Simulation summary

According to PBEsol, TiO₂ (anatase, 12 f.u.) with 2 of the Ti sites occupied by Y and 1 of the O sites vacant (stress-free P1 structure, lowest-energy arrangement identified) (remark: not checked against measurements) has a lowest non-acoustic phonon frequency at the gamma point (35-atom cell, LO-TO splitting omitted) of 70 cm-1 and a maximum zone-center optical frequency ω_max for the 35-atom cell excluding LO-TO splitting of 855 cm-1.
At the PBEsol level, RP-structured Sr₃Sn₂O₇ (stress-free, space group Cmc21) (remark: not checked against measurements) shows a lowest non-acoustic phonon frequency at the gamma point (24-atom cell, LO-TO splitting omitted) of 81 cm-1 and a maximum zone-center optical frequency ω_max for the 24-atom cell excluding LO-TO splitting of 714 cm-1.
According to PBEsol, perovskite SrTiO₃:La,Al (1 La_Sr + 1 Al_Ti per 4 f.u.) ((001) epilayer commensurately strained on SrVO₃, most stable atomic arrangement identified, sp. gr. P2) (remark: not checked against measurements; for one orientation of the dopants) has a lowest non-acoustic phonon frequency at the gamma point (20-atom cell, LO-TO splitting omitted) of 51 cm-1 and a maximum zone-center optical frequency ω_max for the 20-atom cell excluding LO-TO splitting of 816 cm-1.
At the PBEsol level, rutile TiO2 with 1 Ge for Ti in 8 formula units ((101) film clamped to the lattice of RuO2, space group P-1) (remark: not checked against measurements) shows a lowest non-acoustic phonon frequency at the gamma point (24-atom cell, LO-TO splitting omitted) of 66 cm-1 and a maximum zone-center optical frequency ω_max for the 24-atom cell excluding LO-TO splitting of 814 cm-1.
According to PBEsol, perovskite-structured SrTiO₃ ((110) film clamped to the lattice of CaRuO3, space group Imm2) (remark: not checked against measurements) has a lowest non-acoustic phonon frequency at the gamma point (20-atom cell, LO-TO splitting omitted) of 55 cm-1 and a maximum zone-center optical frequency ω_max for the 20-atom cell excluding LO-TO splitting of 845 cm-1.
At the PBEsol level, rutile-structured TiO₂ ((110) thin film, +1% in-plane biaxial strain, Imma symmetry) (remark: not checked against measurements) shows a lowest non-acoustic phonon frequency at the gamma point (24-atom cell, LO-TO splitting omitted) of 21 cm-1 and a maximum zone-center optical frequency ω_max for the 24-atom cell excluding LO-TO splitting of 787 cm-1.
According to PBEsol, a (111)-oriented SrTiO₃/LaAlO₃ perovskite superlattice (bilayer period of 2 + 2 cation planes, mechanically free, symmetry P1) (remark: not checked against measurements; functionals give different space groups) has a lowest non-acoustic phonon frequency at the gamma point (40-atom cell, LO-TO splitting omitted) of 38 cm-1 and a maximum zone-center optical frequency ω_max for the 40-atom cell excluding LO-TO splitting of 811 cm-1.
At the PBEsol level, perovskite SrTiO3 with 1 Ba for Sr in 4 formula units ((001) film at -3% biaxial strain, space group Cmm2) (remark: not checked against measurements; for one orientation of the dopants) shows a lowest non-acoustic phonon frequency at the gamma point (20-atom cell, LO-TO splitting omitted) of 74 cm-1 and a maximum zone-center optical frequency ω_max for the 20-atom cell excluding LO-TO splitting of 846 cm-1.
According to PBEsol, perovskite CaTiO3 with 1 Ga for Ti and 1 interstitial H in 8 formula units (lowest arrangement found, stress-free, space group P1) (remark: not checked against measurements) has a lowest non-acoustic phonon frequency at the gamma point (41-atom cell, LO-TO splitting omitted) of 57 cm-1 and a maximum zone-center optical frequency ω_max for the 41-atom cell excluding LO-TO splitting of 3285 cm-1.
According to PBEsol, perovskite-structured BaSnO₃ ((001) epitaxial film at a biaxial misfit strain of -1%, I4/mcm phase) (remark: not checked against measurements; functionals give different space groups) has a lowest non-acoustic phonon frequency at the gamma point (20-atom cell, LO-TO splitting omitted) of 67 cm-1 and a maximum zone-center optical frequency ω_max for the 20-atom cell excluding LO-TO splitting of 745 cm-1.
At the PBEsol level, RP-structured Sr₅Ti₄O₁₃ ((001) film at -2% biaxial strain, space group Ccce) (remark: not checked against measurements) shows a lowest non-acoustic phonon frequency at the gamma point (44-atom cell, LO-TO splitting omitted) of 63 cm-1 and a maximum zone-center optical frequency ω_max for the 44-atom cell excluding LO-TO splitting of 855 cm-1.
At the PBEsol level, Ruddlesden-Popper Sr3Ti2O7 with 1 Al for Ti and 1 Nb for Ti in 2 formula units (lowest arrangement found, stress-free, space group Amm2) (remark: not checked against measurements) shows a lowest non-acoustic phonon frequency at the gamma point (24-atom cell, LO-TO splitting omitted) of 61 cm-1 and a maximum zone-center optical frequency ω_max for the 24-atom cell excluding LO-TO splitting of 824 cm-1.
At the PBEsol level, RP-structured Ca₃Hf₂O₇ (stress-free, space group Cmc21) (remark: not checked against measurements) shows a lowest non-acoustic phonon frequency at the gamma point (24-atom cell, LO-TO splitting omitted) of 77 cm-1 and a maximum zone-center optical frequency ω_max for the 24-atom cell excluding LO-TO splitting of 772 cm-1.
At the PBEsol level, a perovskite cell of 8 BaTiO₃ units with 4 of its titanium atoms replaced by tin (one quasi-random cell, stress-free, space group Cc) (remark: not checked against measurements) shows a lowest non-acoustic phonon frequency at the gamma point (40-atom cell, LO-TO splitting omitted) of 89 cm-1 and a maximum zone-center optical frequency ω_max for the 40-atom cell excluding LO-TO splitting of 767 cm-1.
At the PBEsol level, perovskite CaTiO₃:Y,Nb (1 Y_Ti + 1 Nb_Ti per 8 f.u.) (stress-free P1 structure, lowest-energy arrangement identified) (remark: not checked against measurements) shows a lowest non-acoustic phonon frequency at the gamma point (40-atom cell, LO-TO splitting omitted) of 58 cm-1 and a maximum zone-center optical frequency ω_max for the 40-atom cell excluding LO-TO splitting of 801 cm-1.
At the PBEsol level, perovskite SrTiO3 with 4 Ba for Sr in 8 formula units (one quasi-random cell, stress-free, space group Cc) (remark: not checked against measurements) shows a lowest non-acoustic phonon frequency at the gamma point (40-atom cell, LO-TO splitting omitted) of 91 cm-1 and a maximum zone-center optical frequency ω_max for the 40-atom cell excluding LO-TO splitting of 798 cm-1.
According to PBEsol, perovskite-structured CaZrO₃ ((001) epitaxial film at a biaxial misfit strain of -2%, P21/m phase) (remark: not checked against measurements) has a lowest non-acoustic phonon frequency at the gamma point (20-atom cell, LO-TO splitting omitted) of 82 cm-1 and a maximum zone-center optical frequency ω_max for the 20-atom cell excluding LO-TO splitting of 782 cm-1.
At the PBEsol level, a perovskite cell of 8 BaTiO₃ units with 7 of its titanium atoms replaced by tin (one quasi-random cell, stress-free, space group Pm-3m) (remark: not checked against measurements; its symmetry isn't settled) shows a lowest non-acoustic phonon frequency at the gamma point (40-atom cell, LO-TO splitting omitted) of 15 cm-1 and a maximum zone-center optical frequency ω_max for the 40-atom cell excluding LO-TO splitting of 751 cm-1.
According to PBEsol, anatase TiO₂:Ba (2 Ba replacing Ti, 2 O vacancies, 8-formula-unit cell) (lowest-energy configuration found, relaxed to zero stress, space group P1̄) (remark: not checked against measurements; the anatase cell is probably only metastable) has a lowest non-acoustic phonon frequency at the gamma point (22-atom cell, LO-TO splitting omitted) of 32 cm-1 and a maximum zone-center optical frequency ω_max for the 22-atom cell excluding LO-TO splitting of 888 cm-1.
According to PBEsol, a rutile cell of 8 TiO₂ formula units with substitution of 1 Al for Ti and 1 F for O ((101) epilayer commensurately strained on MoO₂, most stable atomic arrangement identified, sp. gr. P1) (remark: not checked against measurements; for one orientation of the dopants) has a lowest non-acoustic phonon frequency at the gamma point (24-atom cell, LO-TO splitting omitted) of 56 cm-1 and a maximum zone-center optical frequency ω_max for the 24-atom cell excluding LO-TO splitting of 783 cm-1.
At the PBEsol level, RP-structured Ca₃Ti₂O₇ ((001) film at -2% biaxial strain, space group Cmc21) (remark: not checked against measurements) shows a lowest non-acoustic phonon frequency at the gamma point (24-atom cell, LO-TO splitting omitted) of 115 cm-1 and a maximum zone-center optical frequency ω_max for the 24-atom cell excluding LO-TO splitting of 823 cm-1.
According to PBEsol, TiO₂ (rutile phase, 8-f.u. supercell, 1 Ti replaced with Zr) (P1 phase, epitaxially strained in the (101) plane to match SnO₂) (remark: not checked against measurements; for one orientation of the dopants) has a lowest non-acoustic phonon frequency at the gamma point (24-atom cell, LO-TO splitting omitted) of 60 cm-1 and a maximum zone-center optical frequency ω_max for the 24-atom cell excluding LO-TO splitting of 767 cm-1.
At the PBEsol level, rutile TiO₂ codoped with 2 Y_Ti and 1 Mo_Ti per 8 f.u. (lowest-energy config. found, stress = 0, s.g. Imm2) (remark: not checked against measurements) shows a lowest non-acoustic phonon frequency at the gamma point (24-atom cell, LO-TO splitting omitted) of 48 cm-1 and a maximum zone-center optical frequency ω_max for the 24-atom cell excluding LO-TO splitting of 898 cm-1.
At the PBEsol level, rutile TiO₂:Sc (3 Sc_Ti + 1 Sc_i per 12 f.u.) (stress-free P1 structure, lowest-energy arrangement identified) (remark: not checked against measurements; the rutile cell can't hold a distortion that may lower it) shows a lowest non-acoustic phonon frequency at the gamma point (37-atom cell, LO-TO splitting omitted) of 72 cm-1 and a maximum zone-center optical frequency ω_max for the 37-atom cell excluding LO-TO splitting of 837 cm-1.